DFT results

Task: estimate the PBE result for an ultrathin sheet of ordered W0.5Mo0.5O3 (-1% in-plane uniaxial strain perpendicular to the shortest lattice vector) (remark: doubtful).
Answer: ionization potential 8.68 eV

Task: estimate the r2SCAN result for hexagonal Bi2In3K3 in P-6m2, No. 187.
Answer: formation energy -0.16 eV per atom

Task: estimate the PBEsol result for NaCl-type BrRb (-1% isotropic strain within the (001) plane).
Answer: static dielectric constant 5.1
As measured, unstrained BrRb (Fm-3m) has a static permittivity of 4.9 (infrared reflectivity oscillator fit).

Task: estimate the PBEsol result for monoclinic CN5Ti6 in P2/m, No. 10.
Answer: lattice constant a 5.171 Å, lattice constant b 2.981 Å, lattice constant c 7.306 Å, density 5.444 g/cm³, mean distance to the nearest neighbour 2.102 Å and β of the conventional cell 90.05 °

Task: estimate the PET-OMat-S (machine-learned potential) result for monoclinic Ge2PbSn in Cm, No. 8.
Answer: lowest optical phonon at the zone centre (negative if imaginary) 23.74 cm⁻¹

Task: estimate the HSE06 result for tetragonal ordered In0.5Al0.5P0.5Sb0.5 in P-4m2, No. 115 (at the lattice parameters of InAlAsSb).
Answer: computed band gap 0.77 eV

Q: What does rev-vdW-DF2 give for tetragonal ordered In0.25Ga0.25Al0.5N in P-42m, No. 111?
A: The formation energy is -0.86 eV per atom.

Q: What does TPSS give for rock-salt EuS in Fm-3m, No. 225 (uniaxial strain ∥ [111]: -1.6%) (remark: doubtful)?
A: The density of states within about 0.2 eV of the Fermi level is 0.830 states/eV per atom and the spin polarisation near the Fermi level is 83.40 %.